Computed values

- β-Si3N4(0001) with 6.0 × 10^14 cm⁻² NH2 and 6.0 × 10^14 cm⁻² NH, etch step (*N)2SiF2 + HF(g) + H2O(g) → (*N)SiF3 + *NH + H2O(g) (HF breaking the Si-N back bond, with H2O as the proton's relay; once the site has reacted with 1 HF; the site also has a dative bond to *NH2), 1.50 nm² surface cell: ωB97M-V//r²SCAN+rVV10 (remark: not checked against measurements; other bonds change too) energy of the separated products relative to the separated reactants, at the most favourable site found -1.59 eV
- SiO2-on-silicon system with (001) substrate orientation, O atom (bonded to 2 Si at 1.64 to 1.66 Å with an angle of 144°; 3.7 Å from the defect's centre; 0.4 Å into the Si from the interface) at a Si dangling bond (backed by three Si, a model of the Pb1 centre) with added S (charge +1; at the interface) in a stack: HSE06 (remark: one small model of the interface) ground-state O partial charge from intrinsic atomic orbitals -0.89 e
- Si–C bond cleavage by aqueous HF2⁻ in the low-k organosilicate cluster model Si(CH3)(OH)2-CH3, microsolvated by 3 extra waters, 1 mol/L etchant, associative route: DLPNO-CCSD(T)/CBS//B3LYP-D4 plus ωB97M-V/SMD solvation (remark: this method missed its lab check; the change with temperature is unreliable) base-10 logarithm of the per-bond Eyring rate in s⁻¹ at 80 °C and an etchant concentration of 1 mol L⁻¹ -11.8
- clean monoclinic HfO2(-111) surface, O atom (in C12H10Co2O6; bonded to C, and to Hf of the surface; O-C 1.17 Å, O-surface Hf 2.55 Å; one of 2 alike) of reacted dicobalt hexacarbonyl tert-butylacetylene (rearranged), coverage 0.76 × 10¹⁴ cm⁻²: HSE06 ΔSCF on r²SCAN+rVV10 geometries (remark: not checked against measurements; other products may be lower; less sure, as electrons probably drifted into a level that the hole pulls down) core-level O 1s binding-energy shift (relative to O bonded to C in gaseous CCTBA) -0.69 eV
- AlH3(N(CH3)3) adsorbed on the Al/Ni-terminated (110) surface of NiAl, precovered with 2.1 PF3/nm², surface cell area 0.94 nm²: RPBE//rev-vdW-DF2 (remark: the same calculation in rev-vdW-DF2 missed its lab check on clean surfaces) adsorption energy E_ads (negative = bound) -0.96 eV, coverage-induced change in adsorption energy from the clean surface (positive if weaker) 0.09 eV
- the reaction SiH3OC(CH3)(CHC(CH3)(O))* → acac* + SiH3* on Ir(100), acac: acetylacetonate: harmonic transition-state theory on RPBE//rev-vdW-DF2 (remark: a lower, chelated state may have been missed; the path may rise further; it probably has a faster way to split; only an estimate, as no saddle converged; a reactant or product has no intact minimum; further bonds break past the saddle) log10 of the forward rate constant in s⁻¹ at 200 °C 9.9, log10 of the forward rate constant in s⁻¹ at 300 °C 10.3, log10 of the forward rate constant in s⁻¹ at 400 °C 10.6
- Hf(NH3)Cl* → HfCl* + NH3* on Hf/N-terminated HfN(100): r²SCAN+rVV10//rev-vdW-DF2 (remark: the same calculation in rev-vdW-DF2 missed its lab check; the saddle is mainly another motion than the bond's breaking) energy barrier for the surface reaction from the adsorbed initial state 0.73 eV
- (101)-oriented α-cristobalite SiO2 with 4.9 single surface silanol groups per square nanometer, etch step (*O)TiF3 + H2O(g) → *OH + TiF3(OH)(g) (H2O breaking the last Ti-O back bond; once the site has reacted with 2 HF; Ti in place of the reacting Si atom; the site also has a dative bond to *OH), 1.63 nm² surface cell: HSE06-D3(BJ)//r²SCAN+rVV10 (remark: not checked against measurements) energy of adsorption before reaction (negative = favourable) -0.57 eV, ΔE (separated reactants → separated products) 0.77 eV, ΔE on going from isolated reactants to isolated products at the preferred site among those tested 0.73 eV, E(adsorbed products) − E(separated reactants) -0.35 eV, desorption energy of the gas-phase product 1.12 eV
- 4H-SiC(0001) passivated with one OH group per surface silicon, band of the O-H stretch of hydrogen-bonded OH bonded to Hf and Si (one mode per cell) at the reacting site after the step O-H* + HfCl4 → O-HfCl3* + HCl, cell area 1.0 nm²: PBEsol (remark: not checked against measurements; an idealized termination; the product may have lower forms) IR intensity per cell with the field normal to the surface 11 km/mol
- *Al(CH3)2Cl + *Ti(CH3)Cl3 → *Al(CH3)2Cl2 + *Ti(CH3)Cl2 on Al-terminated Al3Ti(110): harmonic transition-state theory on RPBE//rev-vdW-DF2 (remark: an adsorbate has partly split; further bonds break past the saddle) log10 of the forward rate constant in site⁻¹ s⁻¹ at 200 °C and unit coverages 3.1, log10 of the forward rate constant in site⁻¹ s⁻¹ at 300 °C and unit coverages 4.7, log10 of the forward rate constant in site⁻¹ s⁻¹ at 400 °C and unit coverages 5.9
- amorphous mixed oxide of indium, gallium and zinc in the atomic proportions 5:1:6, O atom (bonded to 3 In; 3.60 Å from the defect) at an O vacancy (charge 0; the missing O was bonded to 2 In and 2 Zn; nearest metals In at 1.8 Å, In at 1.9 Å, Zn at 2.0 Å, Zn at 2.6 Å and Ga at 3.7 Å): HSE06 on r²SCAN geometries (remark: such values missed their lab check; a learned potential made the glass) ¹⁷O QCC (C_Q) 4.57 MHz
- surface reaction CH3N(CH2)CH3* → CH3N(CH2)CH2* + H* over η2-CuAl(001) (Al/Cu termination, b < c < a setting): RPBE//rev-vdW-DF2 (remark: not checked against measurements) reaction energy E_rxn, non-interacting separate adsorbates 0.10 eV
- Nb3Al (Pm-3n), rearranged defect that began as N on Nb's site: r²SCAN (remark: the lattice has imaginary phonons in one or more functionals; a host atom left its site as it relaxed; may depend on the cell's size) defect relaxation volume (216-site supercell) -7.7 Å^3, d_min(defect–Al) 1.97 angstrom, relaxation displacement of the N defect atom away from the site where it began 1.30 angstrom, net atomic charge of the N defect atom from Bader analysis -1.87 e
- Hf1 O4 Zr1 (Pc, monoclinic), defect pair of a strontium substitutional on hafnium and a magnesium substitutional on hafnium, polar orthorhombic phase, Hf and Zr in alternate (001) planes, charge -1, spin 1/2, about C1 symmetry, nucleus: O with 1 O at 1.33 Å, 1 Mg at 2.04 Å, 1 Sr at 2.42 Å and 1 Zr at 2.50 Å, 1.33 Å from the atom with the most spin: HSE06 (remark: this charge is never the stable one) ¹⁷O Fermi contact term -42.0 MHz, A_dip(¹⁷O) (A∥ = A_iso + 2A_dip) -81.5 MHz, atomic spin population (Voronoi partitioning) 0.444 electrons, s contribution to the site's PAW-sphere spin magnetisation 0.008 electrons, p-orbital spin population in the atom's PAW sphere 0.382 electrons
- the reaction SiF3CH3* → CH3* + SiF3* on Si/Ti-terminated Ti5Si3(0001): harmonic transition-state theory on RPBE//rev-vdW-DF2 (remark: the program warned about an electronic state) log10 of the forward rate constant in s⁻¹ at 200 °C 2.7, log10 of the forward rate constant in s⁻¹ at 300 °C 4.5, log10 of the forward rate constant in s⁻¹ at 400 °C 5.7, log10 of the reverse reaction rate per site in s⁻¹ at unit coverages and 300 °C -2.4, log10 of the reactive uptake coefficient per gas-surface collision at T = 300 °C -9.5
- polar Pca2₁ ZrO2 containing Ga on 12.5% of cation sites together with compensating O-site vacancies on 3.12% of O sites, coherently strained (111) film, 0% biaxial, disorder represented by one Zr28Ga4O62 quasirandom cell, single ferroelectric domain, 1-axis long, 3-axis parallel to the fluorite-referenced polarization: r²SCAN+rVV10 (remark: not checked against measurements; the polar phase is strongly distorted) piezoelectric stress coefficient e33 -0.99 C/m2, piezoelectric stress coefficient e31 0.23 C/m2, piezoelectric stress coefficient e32 -2.15 C/m2, piezoelectric stress coefficient e15 -0.08 C/m2, piezoelectric stress coefficient e24 1.04 C/m2
- the reaction Si3H8* → SiH3SiH2* + SiH3* on Si-terminated PtSi(011) (axes b < a < c) precovered with 3.8 CH2CHCH2 per nm², 1.58 nm² cell: harmonic transition-state theory on optB88-vdW//rev-vdW-DF2 (remark: the same calculation in rev-vdW-DF2 missed its lab check on clean surfaces' barriers; the layer rearranges into a higher form than its reference, and a lower one may exist; a lower path, on which other bonds change too, may exist) log10 of the forward rate constant in s⁻¹ at 200 °C -11.2, log10 of the forward rate constant in s⁻¹ at 300 °C -7.2, log10 of the forward rate constant in s⁻¹ at 400 °C -4.4, log10 of the reverse reaction rate per site in s⁻¹ at unit coverages and 300 °C -15.0, common logarithm of the reaction probability per surface collision from the gas phase at 300 °C, layer blocking not included -18.5
- product complex of the gas-phase reaction Hf(CH3O)(MeCp)2(CH3) + SiH(NH2)3 → HfH(MeCp)2(CH3) + Si(NH2)3(OCH3), singlet; second reactant: a molecular model of a hydride on nitride; surface modeled: silicon nitride: ωB97X-D3(BJ) length of the Hf–O bond that is cleaved in the reaction 3.85 angstrom, Mayer bond order (MBO) of the Hf–O bond cleaved during the reaction 0.00, length of the Si–H bond that is cleaved in the reaction 3.16 angstrom, Mayer bond order (MBO) of the Si–H bond cleaved during the reaction 0.00, Hf–H distance (bond formed in the reaction) 1.88 angstrom, bond order (Mayer) of the Hf–H bond formed on going from reactants to products 0.91
- interstitial hydrogen near the interface between Si3N4 and Si(111), 2.4 Å on the Si side of interface 1, coordinated by 1 Si at charge +1 and by 1 Si at charge -1: HSE06 (remark: one site in one model; a metastable level; this method missed its lab check; includes rebonding) ε_vert(-1→0) − E_V(Si) 0.34 eV, reorganization energy in the final charge state, q = -1 → 0 0.58 eV, ΔQ = (Σ m_i ΔR_i²)^½ between charge states 0 and -1 5.6 amu^½ Å
- amorphous indium zinc oxide with an atomic In:Zn ratio of 1:2, In atom (bonded to 6 O at 2.15 to 2.38 Å), defect-free, melt-quenched sample 4: r²SCAN (remark: such values missed their lab check, which had only other elements; a learned potential made the glass) ¹¹⁵In NMR quadrupolar coupling parameter C_Q -105 MHz, quadrupolar asymmetry parameter η_Q 0.88
- Al (Fm-3m), H-N pair (interstitial H and interstitial N), 108-site supercell: PBEsol on rescaled r²SCAN geometries (remark: not checked against measurements) E_bind for the most energetically favourable geometry found (positive if bound) 0.131 eV
- a shorted capacitor of wurtzite Al0.67Sc0.33N (0001) between Mo(110) electrodes, 8 cation planes thick, ordered alloy with zigzag chains of the rarer cation, bcc Mo strained to fit the film, single domain, with In in place of all the outermost cations at its top interface, polarized away from the top interface: PBEsol on r²SCAN+rVV10 geometries (remark: not checked against measurements; an interface reacted) top-interface n-type SBH change from its stoichiometric value 0.36 eV
- PH3 adsorbed on Ge(100)-(2×1), with one SH and one H on each dimer, and every SH on the same side of the row, coverage 0.78 per nm², intact: r²SCAN+rVV10 (remark: not checked against measurements) adsorption energy (negative if bound) -0.23 eV
- non-crystalline ZrO2, reaction Zr-O + HBr → Zr-Br + H-O of one molecule with one Zr-O bond, single 1.94 Å bond picked for low TS energy, attacked Zr 6-fold coordinated by O, leaving O 2-fold coordinated by Zr, bond angle at that O 150°: PBE0-D3(BJ) on r²SCAN+rVV10 geometries (remark: a learned potential made the glass) calculated E_g(Γ) before the molecule arrives 6.01 eV